Within r2SCAN, Ba on a lattice site in elemental silicon is found to have a distance from the Ba atom to its nearest neighbour, Si (charge +1) of 2.86 Å, a displacement of the Ba atom from the lattice site (charge +1) of 1.19 Å, a distance from the Ba atom to its nearest neighbour, Si (charge 0) of 2.88 Å, a displacement of the Ba atom from the lattice site (charge 0) of 1.18 Å, a distance from the Ba atom to its nearest neighbour, Si (charge -1) of 3.00 Å and a displacement of the Ba atom from the lattice site (charge -1) of 1.14 Å.